DFT results

We ran r²SCAN on cubic aluminum in Fm-3m, cubic (tensile loading in the [210] direction, uniaxial stress state) (remark: this method missed its lab check) and found that its ideal tensile strength (ITS, first local maximum in true stress) is 6.97 GPa and its σ_ideal/E is 0.063.

When cubic silicon in Fd-3m, cubic (tensile loading in the [110] direction, uniaxial stress state) is calculated with r²SCAN (remark: this method missed its lab check), the ideal tensile strength (ITS, first local maximum in true stress) is 21.1 GPa and the σ_ideal/E is 0.121.

We ran HSE06 on r²SCAN geometries on an ordered substitutional alloy with In occupying 1/6 of the Ga sites in gallium(III) nitride in P63mc, hexagonal (B4 parent lattice, cell formula Ga5InN6, cell symmetry P31m, total charge 0, tensile axis [0001], uniaxial stress conditions) (remark: not checked against measurements; earlier instabilities weren't tested) and found that its ideal tensile strength estimated at the r2SCAN peak strain is 31.5 GPa.

We ran r²SCAN on cubic ruthenium aluminide in Pm-3m, cubic (tensile loading in the [211] direction, uniaxial stress state) (remark: this method missed its lab check; run without spin, though a magnetic state lies lower at the highest stress; in r2SCAN an instability sets in before the peak) and found that its ideal tensile strength (ITS, first local maximum in true stress) is 27.6 GPa and its σ_ideal/E is 0.090.

We ran RPBE on GaAs in F-43m (under a constant hydrostatic pressure of 4 GPa, in tension along [100], other stresses relaxed, stress and strain counted from the hydrostatic state) (remark: not checked against measurements) and found that its ideal tensile strength (ITS, first local maximum in true stress) is 18.5 GPa and its engineering strain at the peak of the tensile stress–strain curve is 28.8 %.

We ran r²SCAN on tetragonal indium in I4/mmm, tetragonal (body-centred tetragonal structure, in tension along [001], other stresses relaxed) (remark: this method missed its lab check; in r2SCAN the structure is unstable, or nearly so, even before it's strained; earlier instabilities weren't tested) and found that its ideal tensile strength (ITS, first local maximum in true stress) is 4.57 GPa and its σ_ideal/E is 0.423.

We ran r²SCAN on hexagonal silicon nitride in P63/m, hexagonal (β-Si3N4 prototype, stretched along [10-11] with all other strains free to relax) (remark: this method missed its lab check) and found that its ideal tensile strength (ITS, first local maximum in true stress) is 64.3 GPa and its σ_ideal/E is 0.194.

We ran r²SCAN on an ordered substitutional alloy with P occupying 1/8 of the N sites in aluminum nitride in P63mc, hexagonal (B4 parent lattice, cell formula Al8N7P, cell symmetry P3m1, total charge 0, tensile axis [0001], uniaxial stress conditions) (remark: not checked against measurements; earlier instabilities weren't tested) and found that its ideal tensile strength (ITS, first local maximum in true stress) is 30.0 GPa, its engineering strain at the peak of the tensile stress–strain curve is 11.9 % and its solute-induced relative change in the host's ideal strength in tension is -29.7 %.

We ran PBEsol on cubic carbon in Fd-3m, cubic (stretched along [100] with all other stress components relaxed to a constant 4 GPa hydrostatic pressure, stress and strain in excess of their hydrostatic values) (remark: not checked against measurements; in r2SCAN an instability sets in before the peak) and found that its ideal tensile strength (ITS, first local maximum in true stress) is 222.7 GPa and its engineering strain at the peak of the tensile stress–strain curve is 37.5 %.

We ran PBEsol on an ordered substitutional alloy with Si occupying 1/8 of the Ge sites in germanium in Fd-3m, cubic (P-43m Ge7Si cell, zero net charge, [111] tensile loading, transverse and shear stresses relaxed) (remark: not checked against measurements; earlier instabilities weren't tested) and found that its ideal tensile strength (ITS, first local maximum in true stress) is 14.4 GPa, its engineering strain at the peak of the tensile stress–strain curve is 17.5 % and its solute-induced relative change in the host's ideal strength in tension is 5.9 %.

We ran PBEsol on hexagonal molybdenum phosphide in P-6m2, hexagonal (WC structure, under uniaxial tensile stress along [10-10]) (remark: the same calculation in r2SCAN missed its lab check) and found that its ideal tensile strength (ITS, first local maximum in true stress) is 31.3 GPa.

When TiN in Fm-3m (under a constant hydrostatic pressure of 8 GPa, in tension along [100], other stresses relaxed, stress and strain counted from the hydrostatic state) is calculated with r²SCAN (remark: not checked against measurements; in r2SCAN an instability sets in before the peak), the ideal tensile strength (ITS, first local maximum in true stress) is 40.5 GPa and the engineering strain at the peak of the tensile stress–strain curve is 15 %.

We ran PBEsol on tetragonal tungsten disilicide in I4/mmm, tetragonal (C11b structure, uniaxial [001] tension superimposed on a constant hydrostatic tensile stress of 2 GPa, other stress components relaxed, stress and strain relative to the hydrostatic state) (remark: not checked against measurements; in r2SCAN an instability sets in before the peak) and found that its ideal tensile strength (ITS, first local maximum in true stress) is 35.4 GPa and its engineering strain at the peak of the tensile stress–strain curve is 17.5 %.

We ran r²SCAN on cubic silicon carbide in F-43m, cubic (tensile loading in the [100] direction, uniaxial stress state) (remark: this method missed its lab check) and found that its ideal tensile strength (ITS, first local maximum in true stress) is 98.4 GPa and its σ_ideal/E is 0.282.

We ran r²SCAN on cubic molybdenum in Im-3m, cubic (constant hydrostatic P = −2 GPa, tension ∥ [100], other σij relaxed, σ and ε referenced to the state under P alone) (remark: not checked against measurements) and found that its ideal tensile strength (ITS, first local maximum in true stress) is 31.0 GPa and its engineering strain at the peak of the tensile stress–strain curve is 12.5 %.

We ran PBEsol on W in Im-3m (in tension along [100], other stresses relaxed) (remark: the same calculation in r2SCAN missed its lab check) and found that its ideal tensile strength (ITS, first local maximum in true stress) is 29.9 GPa.

When cubic strontium titanium oxide in Pm-3m, cubic (cubic perovskite structure, in tension along [111], other stresses relaxed) is calculated with HSE06 on r²SCAN geometries (remark: the same calculation in r2SCAN missed its lab check; in r2SCAN the structure is unstable, or nearly so, even before it's strained; another distortion may set in much earlier; earlier instabilities weren't tested), the ideal tensile strength estimated at the r2SCAN peak strain is 66.3 GPa.

We ran PBEsol on cubic metallic rhodium in Fm-3m, cubic (tensile loading in the [100] direction, uniaxial stress state) (remark: the same calculation in r2SCAN missed its lab check; in r2SCAN an instability sets in before the peak) and found that its ideal tensile strength (ITS, first local maximum in true stress) is 40.3 GPa.

When cubic tantalum metal in Im-3m, cubic (tensile loading in the [211] direction, uniaxial stress state) is calculated with PBEsol (remark: the same calculation in r2SCAN missed its lab check), the ideal tensile strength (ITS, first local maximum in true stress) is 16.3 GPa.

We ran RPBE on cubic ruthenium monosilicide in Pm-3m, cubic (tensile loading in the [111] direction, uniaxial stress state) (remark: the same calculation in r2SCAN missed its lab check; in r2SCAN an instability sets in before the peak) and found that its ideal tensile strength (ITS, first local maximum in true stress) is 18.5 GPa.

When monoclinic gallia in C2/m, monoclinic (β-Ga2O3 structure, b < c < a, β = 104°, uniaxial tensile stress along [001]) is calculated with r²SCAN (remark: this method missed its lab check; the functionals may not fail in the same way), the ideal tensile strength (ITS, first local maximum in true stress) is 15.0 GPa and the σ_ideal/E is 0.060.

When AlAs in F-43m (in tension along [111], other stresses relaxed) is calculated with HSE06 on r²SCAN geometries (remark: the same calculation in r2SCAN missed its lab check), the ideal tensile strength estimated at the r2SCAN peak strain is 15.1 GPa.

We ran RPBE on cubic nickel monoaluminide in Pm-3m, cubic (tensile loading in the [110] direction, uniaxial stress state) (remark: the same calculation in r2SCAN missed its lab check; in r2SCAN an instability sets in before the peak) and found that its ideal tensile strength (ITS, first local maximum in true stress) is 21.8 GPa.

We ran HSE06 on r²SCAN geometries on CaF2 in Fm-3m (fluorite-type structure, in tension along [100], other stresses relaxed) (remark: the same calculation in r2SCAN missed its lab check; in r2SCAN an instability sets in before the peak) and found that its ideal tensile strength estimated at the r2SCAN peak strain is 40.5 GPa.

When tetragonal diplatinum silicide in I4/mmm, tetragonal (tensile loading in the [110] direction, uniaxial stress state) is calculated with r²SCAN (remark: this method missed its lab check; the crystal gives way abruptly), the ideal tensile strength (ITS, first local maximum in true stress) is 6.10 GPa.

We ran PBEsol on monoclinic hafnium dioxide in P21/c, monoclinic (baddeleyite lattice, a < b < c, β = 100°, stretched along [010], other σij = 0) (remark: the same calculation in r2SCAN missed its lab check) and found that its ideal tensile strength (ITS, first local maximum in true stress) is 27.7 GPa.

When tetragonal molybdenum disilicide in I4/mmm, tetragonal (C11b, tension ∥ [101], all other σij = 0) is calculated with r²SCAN (remark: this method missed its lab check; in r2SCAN an instability sets in before the peak), the ideal tensile strength (ITS, first local maximum in true stress) is 37.5 GPa and the σ_ideal/E is 0.075.

When cubic copper in Fm-3m, cubic (stretched along [111] with all other stress components relaxed to a constant 4 GPa hydrostatic pressure, stress and strain in excess of their hydrostatic values) is calculated with RPBE (remark: not checked against measurements; in r2SCAN an instability sets in before the peak), the ideal tensile strength (ITS, first local maximum in true stress) is 22.5 GPa and the engineering strain at the peak of the tensile stress–strain curve is 25 %.

When rhombohedral lithium tantalate in R3c, rhombohedral (LiNbO3 structure, under uniaxial tensile stress along [10-1-1]) is calculated with PBEsol (remark: the same calculation in r2SCAN missed its lab check), the ideal tensile strength (ITS, first local maximum in true stress) is 10.2 GPa.

We ran RPBE on cubic cobalt aluminide in Pm-3m, cubic (tensile loading in the [111] direction, uniaxial stress state) (remark: the same calculation in r2SCAN missed its lab check) and found that its ideal tensile strength (ITS, first local maximum in true stress) is 25.9 GPa.

We ran HSE06 on r²SCAN+rVV10 geometries on MoS2 in P63/mmc (2H polytype, in tension along [2-1-10], other stresses relaxed) (remark: the same calculation in r2SCAN+rVV10 missed its lab check; the structure may change to another form before the highest stress) and found that its ideal tensile strength (estimated at r2SCAN+rVV10's peak strain) is 19.3 GPa.

When BaTiO3 in P4mm (tetragonal perovskite structure, in tension along [001], other stresses relaxed) is calculated with RPBE (remark: the same calculation in r2SCAN missed its lab check; in r2SCAN the structure is unstable, or nearly so, even before it's strained; another distortion may set in much earlier; the functionals may not fail in the same way; earlier instabilities weren't tested), the ideal tensile strength (ITS, first local maximum in true stress) is 12.0 GPa.